DFT results

At the r²SCAN+rVV10//rev-vdW-DF2 level, gaseous BaC18H38N8 in the saturated vapor over solid Ba2(C9H19N4)4 (C9H19N4 has SMILES CC(=CC(C)=NN(C)C)[N-]N(C)C) (molecular crystal, space group P-1, 1 formula unit per primitive cell) (remark: the same calculation in rev-vdW-DF2 missed its lab check on differences between like compounds; melting and decomposition are ignored; a very soft mode may overstate the entropy and pressure) shows a mol. frac. at temp. where VP is 1 Torr of 1.

According to PBE0-D4//rev-vdW-DF2, gaseous GaC9H23N2O in the saturated vapor over solid Ga2(C7H17N2O)2(Me)4 (C7H17N2O has SMILES CN(C)CC([O-])CN(C)C) (molecular crystal, space group P-1, 1 formula unit per primitive cell, hypothetical packing copied from the In analogue, an ordered model of a disordered crystal) (remark: the same calculation in rev-vdW-DF2 missed its lab check on differences between like compounds; melting and decomposition are ignored; this method overstates metal-organics' vapor pressures, on average over tenfold) has a mol. frac. at temp. where VP is 1 Torr of 0.93.